First-principles data

Formula; System; Theory; Remark; Site-projected s spin magnetisation (PAW sphere) [electrons]; p component of the local spin magnetization in the PAW sphere [electrons]; Spin-up minus spin-down d occupation in the atom's PAW sphere [electrons]
a-InGaZnO4 cooled at a rate of 3 × 10¹² K/s; "In atom (neighbours O at 2.07, 2.19, 2.22, 2.29 and 2.38 Å; nearest metal Ga at 2.84 Å; 1.95 Å from the defect) with the most spin in its sphere at an O vacancy (charge +1; the missing O was bonded to 1 In, 1 Ga and 1 Zn; nearest metals Ga at 1.6 Å, Zn at 1.8 Å, In at 2.0 Å, Zn at 3.4 Å and In at 3.4 Å)"; LAK on r²SCAN geometries; "a learned potential made the glass; this form is never the stable one in HSE06"; 0.082; 0.058; 0.007